Crystal & Space group & Functional & Result \\
\hline
AuSnTe4 & P2/m & r2SCAN+rVV10 & mean imaginary part of the interband dielectric function from 800 to 2500 nm 18 \\
CsCl-type CaHg & #221 & r²SCAN & N_3d(E$_{F}$) of Ca in states/(eV·Ca atom) 0.54; N_5d(E$_{F}$) of Hg in states/(eV·Hg atom) 0.013 \\
La$_{4}$ZnSi$_{3}$ & #25 & r²SCAN & logarithmic volume derivative of the magnetic moment 0.41; bulk modulus under hydrostatic loading 61.5 GPa \\
K$_{4}$Np$_{3}$VTe$_{8}$ & #166 & r2SCAN+rVV10 & average net Bader charge per K atom 0.79 e; average net Bader charge per Np atom 1.68 e; average net Bader charge per V atom 1.15 e; average net Bader charge per Te atom -1.17 e \\